compound & symmetry & system & method & remark & net magnetization [Bohr magnetons per atom] \\
\hline
Co3AlGe2 & P6/mmm & in the unit cell of SnCo3Ge2 & HSE & - & 0.22 \\
MgNiO2 & I41/amd & +2% biaxial strain in the (001) plane, other dimensions held & AM05+SOC & not the ground state & 0.42 \\
VCa2O3 & Immm & uniaxial strain ε = -0.8% along [010] & GGA-PBEsol & - & 0.00 \\
FeNbW & Imma & - & HISS & - & 0.76 \\
TaNbCo10 & C2/m & - & DFT-LDA & - & 0.74 \\
CoMn & Pm-3m & +3.6% (110) biaxial strain, out-of-plane dimension fixed & optB88-vdW & - & 2.05 \\
VF2Cl2 & P2/c & at a pressure of 3 GPa & optB88-vdW+SOC & - & 0.20 \\
NiNa2O2 & R-3m & - & r2SCAN+rVV10 & - & 0.31 \\
TaCoO3 & R-3 & - & r2SCAN+rVV10 & - & 0.40 \\
PdCo4Mn & P2/m & - & r2SCAN+rVV10 & - & 1.92 \\
VZn2O4 & Fd-3m & - & DFT-LDA & - & 0.14 \\
MoMn3 & Immm & biaxially strained by -1.6% in the (001) plane & PBEsol+SOC & - & 0.79 \\
Hf2CrN & P-3m1 & - & HSE & - & 0.00 \\
Ag3Ti & I4/mmm & - & GGA-PBEsol & - & 0.11 \\
Bi2Mn2Eu & P-3m1 & - & r²SCAN & not the ground state & 3.34 \\
GaFe2Mn & Fm-3m & - & HSE & not the ground state & 2.57 \\
ZnFe3 & R-3m & - & PBEsol+SOC & - & 1.83 \\
VCsS2 & C2/c & - & r²SCAN & - & 0.50 \\
CuGdO2 & P63/mmc & biaxially strained by -3% in the (0001) plane & PBEsol+SOC & - & 1.74 \\
SmSb2O4Br & P4/mmm & - & r²SCAN & - & 0.62 \\
CuCdCa4O6 & C2/m & - & HSE03 & - & 0.08 \\
AlMn2Mo & Fm-3m & biaxially strained by -1.5% in the (001) plane & r²SCAN & doubtful & 1.33 \\
FeAu2Sb & I4/mmm & - & HSE & not the ground state & 0.89 \\
CoIr & Fddd & - & GGA-PBEsol & doubtful: it relaxed to a cell whose proportions differ from the given one's by over 8% & 0.42 \\